First-principles data

According to Boltzmann equation in r²SCAN, with Mn's mass set to 28.1, GeMnO4 (space group Cmmm) (temperature: 300, mass of: Mn, mass: 28.1) has a mean fractional linewidth ⟨Γ/ω⟩ at T = 300 K from the phonon BTE (r2SCAN, one element assigned a different mass) of 0.89 %, an off-diagonal share of the phonon thermal conductivity at 300 K from r2SCAN Boltzmann transport with one atomic species assigned a different mass of 0.58 %, a r2SCAN BTE 4ph share of heat-carrying phonon scattering at T = 300 K with mass substitution on one element of 3.6 % and a mean free path above which phonons carry half of the heat at 300 K (Boltzmann transport equation, r²SCAN, altered mass for one element) of 70.8 nm.
According to Boltzmann equation in r²SCAN+rVV10, with Na's mass set to 133, InNa5Se4 (space group Pbca) (temperature: 300, mass of: Na, mass: 133.0) has a mean fractional linewidth ⟨Γ/ω⟩ at T = 300 K from the phonon BTE (r2SCAN, one element assigned a different mass) of 4.02 %, an off-diagonal share of the phonon thermal conductivity at 300 K from r2SCAN Boltzmann transport with one atomic species assigned a different mass of 28.23 %, a r2SCAN BTE 4ph share of heat-carrying phonon scattering at T = 300 K with mass substitution on one element of 9.3 % and a mean free path above which phonons carry half of the heat at 300 K (Boltzmann transport equation, r²SCAN, altered mass for one element) of 32.5 nm.